With PBEsol (partly with r2SCAN force constants) + T-matrix, we obtain for Pt incorporated on the Si sublattice in 4H-silicon carbide (4H, hexagonal Si site, charge state +2) (remark: not checked against measurements; the defect's scattering is probably a little low; a weak resonance can come from the cell's size; from a small supercell, whose images affect the defect strongly) a resonant phonon-scattering frequency of 3.1 THz.
With r2SCAN + T-matrix, we obtain for substitutional Ti in cubic carbon (C) (space group No. 227) (charge-neutral) (remark: not checked against measurements) a resonant phonon-scattering frequency of 7.0 THz.